First-principles data

When zinc blende indium(III) phosphide is calculated with AM05, the longitudinal sound velocity vl (polycrystalline) is 4.802 km/s, the vt (polycrystal) is 2.645 km/s and the Debye temperature from elastic constants is 296.4 K. Experiment gives it a longitudinal speed of sound of 5.13 km/s, a transverse speed of sound of 3.1 km/s and a Debye temperature of 321 K.